Computed values

With DFT (r2SCAN), we obtain for AuVNb (P-1, No. 2) an EFG tensor eigenvalue V$_{zz}$ for Au of 13.6 ×10²¹ V/m², an Au-site field-gradient asymmetry parameter of 0.86, a magnitude of e²qQ/h at the Au site of 179 MHz and a max. NQR freq. (Au) of 100 MHz.

Calculations on Ir$_{4}$YLa (F-43m, No. 216) with DFT (r2SCAN) yield an EFG tensor eigenvalue V$_{zz}$ for Ir of -23.4 ×10²¹ V/m², an Ir-site field-gradient asymmetry parameter of 0.00, a magnitude of e²qQ/h at the Ir site of 463 MHz and a max. NQR freq. (Ir) of 231 MHz.

Calculations on IrFe$_{2}$B (Cmcm, No. 63) with DFT (r2SCAN) yield an EFG tensor eigenvalue V$_{zz}$ for Ir of -3.31 ×10²¹ V/m², an Ir-site field-gradient asymmetry parameter of 0.65, a magnitude of e²qQ/h at the Ir site of 65.4 MHz and a max. NQR freq. (Ir) of 34.9 MHz.

Calculations on Mn$_{4}$HgCl$_{8}$ (C2/m, No. 12) with r²SCAN+U yield an EFG tensor eigenvalue V$_{zz}$ for Hg of -3.17 ×10²¹ V/m², a Hg-site field-gradient asymmetry parameter of 0.02, a magnitude of e²qQ/h at the Hg site of 29.6 MHz and a max. NQR freq. (Hg) of 14.8 MHz.

With DFT (r2SCAN), we obtain for AlAuNb (I4mm, No. 107) an EFG tensor eigenvalue V$_{zz}$ for Au of -7.75 ×10²¹ V/m² and an Au-site field-gradient asymmetry parameter of 0.00.

With r²SCAN+rVV10, we obtain for ScHgNaCl$_{6}$ (P-31c, No. 163) an EFG tensor eigenvalue V$_{zz}$ for Hg of 3.31 ×10²¹ V/m², a Hg-site field-gradient asymmetry parameter of 0.00, a magnitude of e²qQ/h at the Hg site of 31.0 MHz and a max. NQR freq. (Hg) of 15.5 MHz.

With DFT (r2SCAN), we obtain for AuIr$_{2}$Y$_{4}$ (R-3m, No. 166) an EFG tensor eigenvalue V$_{zz}$ for Ir of 0.64 ×10²¹ V/m², an Ir-site field-gradient asymmetry parameter of 0.00, a magnitude of e²qQ/h at the Ir site of 12.6 MHz, a max. NQR freq. (Ir) of 6.31 MHz, an EFG tensor eigenvalue V$_{zz}$ for Au of -0.48 ×10²¹ V/m² and an Au-site field-gradient asymmetry parameter of 0.00.

Calculations on PtPdEu (Imma, No. 74) with DFT (r2SCAN) yield an EFG tensor eigenvalue V$_{zz}$ for Pt of -26.6 ×10²¹ V/m² and a Pt-site field-gradient asymmetry parameter of 0.03.

With r²SCAN+rVV10, we obtain for Rb$_{3}$KAu$_{6}$S$_{5}$ (P31m) an EFG tensor eigenvalue V$_{zz}$ for Au of -53.2 ×10²¹ V/m², an Au-site field-gradient asymmetry parameter of 0.11, a magnitude of e²qQ/h at the Au site of 704 MHz and a max. NQR freq. (Au) of 352 MHz.

Calculations on Pt$_{2}$RhTa (P4/mmm, No. 123) with DFT (r2SCAN) yield an EFG tensor eigenvalue V$_{zz}$ for Pt of -7.80 ×10²¹ V/m² and a Pt-site field-gradient asymmetry parameter of 0.56.

Calculations on Zn$_{3}$AuNi (P2$_{1}$/m, No. 11) with DFT (r2SCAN) yield an EFG tensor eigenvalue V$_{zz}$ for Au of -4.66 ×10²¹ V/m² and an Au-site field-gradient asymmetry parameter of 0.52.

Calculations on Pt$_{2}$VNb (P4/mmm, No. 123) with DFT (r2SCAN) yield an EFG tensor eigenvalue V$_{zz}$ for Nb of 0.28 ×10²¹ V/m², a magnitude of e²qQ/h at the Nb site of 2.13 MHz and a max. NQR freq. (Nb) of 0.355 MHz.